With r²SCAN+rVV10, we obtain for a surface Ru atom (bonded to 2 H and 9 Ru; level with the adsorbate-free surface's top heavy atom; one of 3 alike) beside reacted SiMe3(NEt2) (turned into C7H20NSi (with H from the slab, with no bond to the surface)) on Ru(0001), with a full layer of H in fcc hollows (coverage 0.99 per nm²) (remark: other products may be lower) a shortest bond length Ru-H of 1.88 Å, a longest bond length Ru-H of 1.89 Å, a shortest bond length Ru-Ru of 2.59 Å and a longest bond length Ru-Ru of 2.72 Å.